Computed values

| Formula | Space group | System | Theory | Remark | Result |
|---|---|---|---|---|---|
| extra iron atom in an interstitial position near the (001) Si/SiO2 boundary (atomistic model 2) | - | 1.5 Å deep in the Si from interface 1, bonds to 4 O at charge +2 vs. 6 Si at charge -2 | HSE06 hybrid DFT | one site in one model; one charge is only metastable; includes a wider rearrangement of the stack; the defect moves or rebonds away from this site | defect level (0/-1) above E_V of silicon 1.76 eV; separation of the Si conduction-band bottom from the 0/-1 charge-state transition level, E_CBM − ε -0.63 eV; thermodynamic transition level ε(0/-1) relative to the valence band maximum of amorphous SiO2 5.52 eV; trap level (0/-1) below E_C of a-SiO2 1.95 eV |
| Re | P6_3/mmc | substitutional Mn (Mn_Re) | PBEsol on r2SCAN geometries | not checked against measurements | heat of solution of Mn from bulk manganese 0.33 eV |
| Al | Fm-3m | S on Al's site | r2SCAN meta-GGA | the same calculation in PBEsol missed its lab check | lowest eigenvalue of the elastic dipole tensor (positive for lattice expansion) 2.5 eV; P_2, elastic dipole tensor eigenvalue with P_1 ≤ P_2 ≤ P_3 (positive for expansion) 4.6 eV; maximum eigenvalue of the elastic dipole tensor P_ij (positive = expansive) 4.6 eV |
| CO2/fluorinated w-ZnO(10-10) (11.9 F nm⁻²) | - | 0.75 intact molecules per nm² | HSE06-D3//r2SCAN+rVV10 | not checked against measurements; the surface is metastable, as it has a lower form | binding energy to the surface (negative if bound) -0.27 eV |